Calculated properties

Within ωB97M-V//r2SCAN+rVV10 with a CCSD(T) cluster correction, the etch step (*Si)SiCl3 + HF(g) + H2O(g) → *SiH + H2O(g) + SiCl3F(g) (HF breaking the last Si-Si back bond, with H2O as the proton's relay) on Si(111) with one H on each top Si atom (simulation cell with a 1.15 nm² cross-section parallel to the surface) (remark: r2SCAN+rVV10 missed its lab check on barriers; a higher saddle may lie on the way; the saddle covers only a later part of the step; the saddle covers only part of the step) is found to have an activation energy of the reverse reaction, measured from the adsorbed products of 2.98 eV.

a near-interfacial In DB backed by one O and two P in the HfO2/InP(001) heterostructure (In-terminated substrate) (0.9 Å into the InP from interface 2, the lower cation-terminated (001) face of InP against HfO2, total charge 0, reaction: In• + H2 → In-H + H) was studied in RPBE (remark: one path at one site in one model; the released atom ends up bonded, not free; not checked against measurements), where its reverse barrier equals 0.38 eV.

The etch step *IrF + *F → IrF2(g) (the Ir is an adatom, and takes F from the terrace) on Ir(111) whose terrace holds 3.9 F atoms per nm² (simulation cell with a 1.02 nm² cross-section parallel to the surface) was studied in rev-vdW-DF2//r2SCAN+rVV10 (remark: not checked against measurements; a higher saddle may lie on the way; a structure isn't fully relaxed; the product is barely a minimum), where its activation energy of the reverse reaction, measured from the adsorbed products equals 0.00 eV.

The reaction O-H* + MoO2Cl2 → O-MoO2Cl* + HCl (first ligand exchange) on amorphous HfO2 surface with an OH density of 6.7 nm⁻² (cell cross-section 1.19 nm² parallel to the surface) was studied in RPBE//r2SCAN+rVV10 (remark: r2SCAN+rVV10 missed its lab check on barriers; one patch of a glass that a learned potential made; other bonds change too; the saddle may be that of another motion), where its reverse reaction barrier relative to the adsorbed product state equals 0.15 eV and its overall kinetic barrier for reaction and desorption (largest cumulative climb between any state and a later one) equals 0.20 eV.

Within HISS, the •Si≡Si3 defect near the Si2N2O/Si(001) interface (1.0 Å into the Si from interface 2, total charge +1, reaction: Si-H → bare Si + H in a nearby bond) (remark: one path at one site in one model; the products have a lower arrangement; the same calculation in HSE06 missed its lab check) is found to have a reverse barrier of 0.56 eV.

Within DFT-r2SCAN, an O vacancy in the near-interface region of SiO2 on polar-face GaN (1.2 Å into the amorphous SiO2 from interface 1, the Ga face, (0001), of GaN against SiO2, total charge +1, reaction: H in the O vacancy → the vacancy + H on a nearby anion) (remark: one path at one site in one model; the products have a lower arrangement; not checked against measurements) is found to have a reverse barrier of 1.40 eV and an energy change of the reaction (products minus reactants) of 1.01 eV.

Within LC-ωPBE, a dangling bond on an N atom bonded to two Si, near the Si3N4–Si(001) interface (3.3 Å into the amorphous Si3N4 from interface 1, total charge 0, reaction: N• + H2 → N-H + H) (remark: one path at one site in one model; the bonds that change differ from those named; an end point may not be fully relaxed; more than one step, with one saddle converged; the path dips below its end; not checked against measurements) is found to have a reverse barrier of 0.59 eV.

The etch step (*Si)Si(OH)3 + H2O(g) → *SiH + Si(OH)4(g) (H2O breaking the last Si-Si back bond; once the site has reacted with 2 H2O) on H-covered Si0.5Ge0.5(100) surface (2×1, 1 H on each dimer atom) (Si–O = 1.63/1.64/1.65 Å and Si–Si = 2.36 Å at the reacting Si before scission of its 2.36 Å bond, 1.22 nm² supercell) was studied in rev-vdW-DF2//r2SCAN+rVV10 (remark: r2SCAN+rVV10 missed its lab check on barriers; may include the relief of strain in an etched pit; one random arrangement of the alloy), where its activation energy of the reverse reaction starting from the adsorbed products equals 2.37 eV.